First-principles data

clean Ru(10-10) surface after addition of 2.2 O/nm², recoil ejection of O from the surface, outward normal impulse on an outermost oxygen atom bound to the surface via 3 ruthenium neighbors, recoil energy 6.315 eV, one trajectory in a 0.92 nm² simulation cell at 0 K by r2SCAN molecular dynamics => peak restoring force on O 4.54 eV/Å, oxygen height increase Δh at peak force 0.80 Å, ejection angle from the surface normal as the O clears the surface 45 °, parallel kinetic energy E∥ of O on clearing the surface 0.32 eV, slab KE as O clears the surface 0.09 eV, maximum displacement magnitude among slab atoms when the O recoil has just cleared the surface 0.15 Å